Calculated properties

We ran PBEsol on hexagonal titanium cobalt germanide (TiCo6Ge6) in P6/mmm (-2.4% biaxial strain in the (11-20) plane) and found that its volume is 12.1 Å3/atom.
We ran r²SCAN on trigonal cadmium mercury zinc oxide (CdHg3Zn2O6) in P3m1 and found that its volume is 15.3 Å3/atom.